Simulation summary

Crystal; Symmetry; Case; Method; Remark; Result
α-quartz SiO2; P3221; C on Si's site next to a vacancy of O, charge +1, spin 1/2, about C1 symmetry, nucleus: C with 3 O at 1.27 to 1.28 Å, part of the defect, 3.67 Å from the atom with the most spin; r2SCAN on HSE06 geometries; "this charge is never the stable one; in a test radical the isotropic part was over 25% off the all-electron value"; "isotropic ¹³C hyperfine coupling a -0.57 MHz; axial ¹³C hyperfine coupling b (A∥ = a + 2b) 0.64 MHz"
a-InGaZnO4 at a low density of 5.24 g/cm³; -; "In atom (neighbours O at 2.02, 2.05, 2.06 and 2.14 Å; nearest metal Zn at 3.15 Å; 2.72 Å from the defect) at interstitial H (charge 0; as H on metal; nearest metals Zn at 1.8 Å, In at 2.4 Å, Zn at 2.6 Å, In at 2.7 Å and Zn at 2.8 Å)"; HSE06 on r2SCAN geometries; "a learned potential made the glass; the structure isn't a minimum in HSE06; this form is never the stable one in HSE06"; "net s spin on the atom (in its PAW sphere) -0.004 electrons; net p spin on the atom (in its PAW sphere) -0.005 electrons; net d spin on the atom (in its PAW sphere) -0.001 electrons"